Computed values

gas-phase dissociative ionization e⁻ + Hf(NH2)3(NMe2) → Hf(NH2)2(NMe2) + NH2⁺ + 2 e⁻; PBE0-D3(BJ)//ωB97X-D3(BJ) (remark: not checked against measurements); 0 K thermochemical threshold energy 15.50 eV
gas-phase dissociative ionization e⁻ + GaCl2(StBu) → GaCl(StBu)⁺ + Cl + 2 e⁻; PBE0-D3(BJ)//ωB97X-D3(BJ) (remark: not checked against measurements); 0 K thermochemical threshold energy 11.16 eV